InGaZnO4 in the amorphous phase, O atom (bonded to 1 Ga and 2 Zn; 3.39 Å from the defect) at interstitial H (charge +1; as a hydroxyl; nearest metals Ga at 2.4 Å, Ga at 2.5 Å, Zn at 2.7 Å, Ga at 3.0 Å and Ga at 3.1 Å) | DFT (r2SCAN) (remark: such values missed their lab check; a learned potential made the glass) | nuclear quadrupole coupling constant C_Q of ¹⁷O 5.49 MHz | electric field gradient asymmetry parameter 0.56